| formula | case | functional | remark | result |
|---|---|---|---|---|
| the gas-phase ion-pair formation e⁻ + LaCl3(SMe2) → LaCl3⁻ + Me2S⁺ + e⁻ | - | ωB97M-V//ωB97X-D3(BJ) | not checked against measurements | E$_{th}$ (thermochemical, 0 K) 8.28 eV |
| polar dissociation of an isolated IrF$_2$Cl$_2$ molecule to IrF$_2$Cl⁺ and Cl⁻ by electron impact | - | ωB97M-V//ωB97X-D3(BJ) | not checked against measurements; a ground state's spin is unsure | E$_{th}$ (thermochemical, 0 K) 9.33 eV |
| gas-phase ligand-exchange reaction AlCl₃ + Si₂H₆ → AlHCl₂ + SiH₃SiH₂Cl | - | ωB97X-D3(BJ) | - | length of the reacting Al–Cl bond in the first reactant 2.07 Å; Mayer bond order (MBO) of the reactive Al–Cl bond in the first reactant 1.27; atomic charge of Al in the first reactant from Hirshfeld population analysis 0.54 e; length of the reacting Si–H bond in the second reactant 1.49 Å; Si–H Mayer bond order in the second reactant (reacting bond) 0.95; Si Hirshfeld charge (reaction site, second reactant) 0.2 e |
| gaseous Zr(allyl)Cl3⁻ | doublet, anion of: (allyl)trichlorozirconium | ωB97X-D3(BJ) | - | smallest Cl-Zr-allyl angle 106 degrees; largest Cl-Zr-allyl angle 118 degrees |
| a-SiO$_2$ with an OH site density of 4.1 sites/nm² | (cyclopentadienyl)tris(dimethylamido)zirconium adsorbed, 1.45 nm² cell | transition-state theory on rev-vdW-DF2//r2SCAN+rVV10 | not checked against measurements; one patch of a glass that a learned potential made; the slab has a lower form | k$_B$ T² d ln k$_{des}$/dT for molecular desorption at 250 °C 1.14 eV; base-10 logarithm of the rate constant for desorption of the intact molecule in s⁻¹ at 150 °C 7.8; base-10 logarithm of the rate constant for desorption of the intact molecule in s⁻¹ at 250 °C 10.4; base-10 logarithm of the rate constant for desorption of the intact molecule in s⁻¹ at 350 °C 12.2 |
| the aqueous cleavage of the Si-H bond of Si(GeH3)2(SiH3)-H (a cluster model of SiGe) by HF2⁻ | 3 further explicit waters, etchant at 1 mol/L, associative path | ωB97M-V/SMD//B3LYP-D4 | this method missed its lab check | free energy of the pre-reaction complex with respect to the isolated reactants at 25 °C 31.1 kJ/mol; Gibbs free energy of the first transition state (Si-F bond formation and 2 H transfers) relative to the separated reactants at 25 °C 65.4 kJ/mol; G(adduct intermediate) − G(separated reactants) at 25 °C 59.9 kJ/mol; ΔG‡ of TS2 (Si–H scission with H transfer, 25 °C) measured from the separated reactants 86.6 kJ/mol; ΔG of the product complex vs. separated reactants (25 °C) -37.6 kJ/mol |
| scission of surface-bound CCHCHCO into surface-bound CHCHC and CO on Ru(10-11) | - | rev-vdW-DF2 | not checked against measurements | energy change of the surface reaction, each species adsorbed on its own -0.43 eV |
| N2 adsorbed on bare monoclinic HfO2(-111) | coverage 0.76 per nm², intact | ωB97M-V//r2SCAN+rVV10 | - | ΔE$_{ads}$ (negative means binding) -0.37 eV |
| monoclinic Ga$_2$O$_3$ | As-on-O substitution (As$_\text{O}$), on the O site with 3 Ga neighbours at a mean 1.91 Å, net spin 0 μB at charge +3 and 1 μB at charge +2, in a metastable form at charge +3 | HSE | it has rearranged away from the named sites; one charge is never the lowest (negative U) | (2+/3+) CTL above the VBM 2.55 eV; (2+/3+) CTL below the CBM 1.66 eV |
| isolated neutral Al–Bi atom pair | lowest electronic state found, relative to the separate atoms | scalar-relativistic Hartree-Fock | not checked against measurements | E$_{int}$ at R = 0.6 Å 922.2 eV; E$_{int}$ at R = 0.7 Å 562.7 eV; E$_{int}$ at R = 0.8 Å 351.5 eV; E$_{int}$ at R = 0.9 Å 220.1 eV |
| amorphous Si$_3$N$_4$ with surface densities of 4.3 NH$_2$ and 4.3 NH per nm² | tetrakis(tert-butoxo)hafnium adsorbed on a full inhibitor layer of acetylacetone (enol) (bound by Hacac + NH2* → C5H7O2* + NH3; 3.4 per nm²), 1.16 nm² cell | HSE06-D3(BJ)//r2SCAN+rVV10 | not checked against measurements; crowded by its periodic images; one patch of a glass that a learned potential made; the slab has a lower form | adsorption energy for molecular (undissociated) adsorption, negative if favorable -1.00 eV |
| c-Si | pair made of substitutional As and N in an interstitial position (As$_\text{Si}$–N$_\text{i}$), charge 0, Cs symmetry, atom: the defect's N, with 3 Si as neighbours | r²SCAN | - | highest local vibrational mode (LVM) frequency with only this atom allowed to move 910 cm-1; Einstein wavenumber along the intermediate principal axis (all other atoms fixed) 553 cm-1; ν̃_E (softest axis, all other atoms fixed) 247 cm-1 |
| Ta–O bond cleavage in TaO(OH)$_2$-OTaO(OH)$_2$ (a cluster model of Ta$_2$O$_5$) by H$_2$SO$_4$ in aqueous solution | 3 further explicit waters, etchant at 1 mol/L, its parts already together, a path on which the metal first binds the new group | PBE0-D3(BJ)/SMD//B3LYP-D4 | this method missed its lab check; includes the metal's uptake of water; the metal may hold too few waters; forms with a further bridge, which can be much lower, were left out | free energy of the Ta–O bond-breaking transition state TS4 relative to the isolated reactants at 25 °C -59.2 kJ/mol; ΔG of the product complex vs. separated reactants (25 °C) -62.5 kJ/mol |
| Ir(111)-(2×2)-O (θ = 1/4, fcc sites) | surface Ir atom (bonded to 9 Ir, and to 2 C of the adsorbate; 1.1 Å below the adsorbate-free surface's top heavy atom; one of 2 alike) beside intact adsorbed benzene, coverage 0.98 per nm² | r2SCAN ΔSCF on r2SCAN+rVV10 geometries | its lab check passed, but had no case like this; a bond of the surface opens | Ir 4f7/2 binding energy (referenced to the Fermi level, calibrated to one measured line) 60.70 eV; Ir 4f7/2 binding energy shift relative to the substrate peak -0.11 eV; Ir 4f7/2 core-level shift excluding final-state screening, relative to the same line of the substrate -0.27 eV; core-hole screening contribution to the Ir 4f7/2 BE shift relative to the substrate signal 0.16 eV |
| third transition state in the aqueous cleavage of the W-O bond of WO2(OH)-OWO2OH (a cluster model of WO3) by HF with H3O⁺ | 3 further explicit waters, etchant at 1 mol/L, its parts already together, a path on which the metal first binds the new group; at this point: W-O breaks | ωB97M-V/SMD//B3LYP-D4 | - | bond order (Wiberg) of the W–O linkage to the departing fragment 0.03; IAO-derived charge of the tungsten center 2.16 e; leaving O atom charge (IAO) -0.77 e |
| bare Mo(110) versus amorphous Si3N4 with 4.3 NH2 and 4.3 NH per nm² | initial uptake of MoOF4 after the inhibitor (dimethylamino)trimethylsilane (100 Pa; a full layer wherever it stays), precursor at 10 Pa | transition-state theory on optB88-vdW//r2SCAN+rVV10 (no better than guessing on published processes) | r2SCAN+rVV10 missed its lab check on sticking probabilities; first steps on ideal surfaces, not a film's selectivity; one patch of a glass that a learned potential made; the slab has a lower form; this approach missed its lab check on selectivity; uptake on Mo(110) may be too high | log10 of the ratio of the uptake rate on Mo(110) to that on Si$_3$N$_4$ at 250 °C 0.0; log10 of the ratio of the uptake rate on Mo(110) to that on Si$_3$N$_4$ at 400 °C 0.0; log10 of the ratio of the uptake rate on Mo(110) to that on Si$_3$N$_4$ at 550 °C 0.0 |